First-principles data

Hf5C2N3 (space group R-3m) was studied in r2SCAN, where its mean density of states in a window of roughly ±0.2 eV centred on E_F equals 0.209 states/eV per atom.